crystal & case & method & remark & result \\
\hline
an isolated pair of neutral Co and Kr atoms & lowest electronic state found, relative to the separate atoms & scalar-relativistic Hartree-Fock & not checked against measurements & interaction energy (0.6 Å apart) 884.0 eV; interaction energy (0.7 Å apart) 519.6 eV; interaction energy (0.8 Å apart) 305.6 eV; interaction energy (0.9 Å apart) 182.6 eV; interaction energy (1 Å apart) 114.8 eV; interaction energy (1.1 Å apart) 74.79 eV \\
isolated system of one neutral arsenic atom and one neutral rubidium atom & pair energy minus the sum of the isolated-atom energies, lowest state found & scalar-relativistic MP2 & not checked against measurements & interaction energy (0.9 Å apart) 234.3 eV; interaction energy (1 Å apart) 155.0 eV; interaction energy (1.1 Å apart) 104.2 eV; interaction energy (1.2 Å apart) 70.32 eV; interaction energy (1.3 Å apart) 47.50 eV; interaction energy (1.4 Å apart) 32.13 eV \\
an isolated pair of neutral Al and As atoms & lowest electronic state found, relative to the separate atoms & scalar-relativistic MP2 & not checked against measurements & interaction energy (1.8 Å apart) 0.249 eV; interaction energy (2 Å apart) -1.175 eV; interaction energy (2.2 Å apart) -1.749 eV \\
isolated system of one neutral bromine atom and one neutral silver atom & pair energy minus the sum of the isolated-atom energies, lowest state found & scalar-relativistic Hartree-Fock & not checked against measurements & interaction energy (2.2 Å apart) -1.484 eV \\